First-principles data

In-site Sn with added F close to the a-HfO2/a-In2O3 interface, at a depth of 6.6 Å in amorphous In2O3 from interface 1 | HSE06 (remark: one site in one model; the passivant doesn't stay bonded at the defect; includes a wider rearrangement of the stack; not checked against measurements) | binding energy E_b referenced to an isolated F atom, positive for a bound state, with the defect charge unchanged at +1: 1.98 eV | binding energy of F relative to a free F atom (positive if bound), Fermi level at the VBM of amorphous In2O3: 4.16 eV | energy gain on capture of a free F atom (positive if bound), Fermi level at the centre of the a-In2O3 gap: 3.14 eV
O vacancy with added F near the HfO2/Si(001) interface, interface 1 (upper Si(001) against HfO2) + 2.7 Å into a-HfO2 | r2SCAN (remark: one site in one model; a nearby site is lower; a lower state of another sort isn't counted; a lower structure may be missing; not checked against measurements) | F binding energy with respect to the isolated atom, Fermi energy at the valence-band edge of Si (positive if binding is favourable): 5.74 eV | F binding energy with respect to the isolated atom, Fermi energy at the centre of the Si band gap (positive if binding is favourable): 6.12 eV | fluorine binding energy referenced to the free atom for a Fermi level at the silicon conduction band edge (positive when bound): 6.50 eV
an O vacancy with added F near the interface of amorphous ZrO2 on amorphous Al2O3, 0.1 Å into the amorphous Al2O3 from interface 1 | HISS (remark: one site in one model; a nearby site is lower; a lower state of another sort isn't counted; not checked against measurements) | binding energy E_b referenced to an isolated F atom, positive for a bound state, with the defect charge unchanged at 0: 6.69 eV
interfacial N dangling bond backed by three Ga, with F added, in SiO2 on the polar faces of Al0.25Ga0.75N, 1.1 Å inside Al0.25Ga0.75N from interface 2, SiO2/Al0.25Ga0.75N on the (000-1) N face | HISS (remark: one site in one model; the site was built around H, so may be tight; a lower structure may be missing; a nearby site is lower; a lower state of another sort isn't counted; not checked against measurements) | binding energy E_b referenced to an isolated F atom, positive for a bound state, with the defect charge unchanged at 0: 1.32 eV
HfO2/SiO2 on Si(110), Si dangling bond (backed by three Si, a centre of the Pb family) with added F near the interface, 0.6 Å into the Si from interface 4, the lower (110) face of Si against SiO2 | HISS (remark: one site in one model; the site was built around H, so may be tight; a lower structure may be missing; not checked against measurements) | binding energy E_b referenced to an isolated F atom, positive for a bound state, with the defect charge unchanged at 0: 5.72 eV | F binding energy with respect to the isolated atom, Fermi energy at the valence-band edge of Si (positive if binding is favourable): 5.64 eV | F binding energy with respect to the isolated atom, Fermi energy at the centre of the Si band gap (positive if binding is favourable): 5.72 eV | fluorine binding energy referenced to the free atom for a Fermi level at the silicon conduction band edge (positive when bound): 5.55 eV